First-principles data

| compound | space group | method | elastic shear modulus [GPa] | Young's modulus [GPa] |
|---|---|---|---|---|
| Al<sub>9</sub>Fe<sub>2</sub>Ba | P6/mmm | DFT-r2SCAN | 50 | 124 |
| NaIr2O6 | P-31m | DFT-r2SCAN | 29 | 76 |
| V<sub>4</sub>Ba<sub>3</sub>O<sub>13</sub> | C2/c | r2SCAN+U | 15 | 41 |
| VTiI<sub>6</sub> | P-31m | DFT-r2SCAN | 5 | 13 |
| ScBC | Cmcm | r2SCAN+rVV10 | 107 | 262 |
| rubidium niobate | C2/m | DFT-r2SCAN | 22 | 60 |
| Al<sub>2</sub>Ga<sub>4</sub>O<sub>9</sub> | C2/m | r2SCAN+rVV10 | 90 | 234 |
| In<sub>5</sub>TlS<sub>6</sub> | P2<sub>1</sub>/m | DFT-r2SCAN | 19 | 49 |
| WTi<sub>3</sub>C<sub>4</sub> | I4/mmm | DFT-r2SCAN | 226 | 542 |
| melilite CoSr<sub>2</sub>Si<sub>2</sub>O<sub>7</sub> | - | DFT-r2SCAN | 42 | 110 |
| IrTi<sub>3</sub>O | Cmcm | DFT-r2SCAN | 95 | 248 |
| Ta<sub>12</sub>AlGd<sub>3</sub>O<sub>36</sub> | Cm | DFT-r2SCAN | 82 | 203 |